DFT results

RPBE on r2SCAN geometries predicts that La impurity in cubic W (space group Im-3m) (remark: the same calculation in r2SCAN missed its lab check on differences between solutes; may not be converged with the cell's size; this route is in doubt) has an equilibrium activation energy for diffusion by the vacancy mechanism, relative to its most stable site of 4.34 eV.
optB86b-vdW on r2SCAN geometries predicts that dissolved V in Zr (space group P63/mmc) (remark: the same calculation in r2SCAN missed its lab check on differences between solutes) has an equilibrium activation energy for diffusion by the vacancy mechanism, relative to its most stable site of 2.80 eV.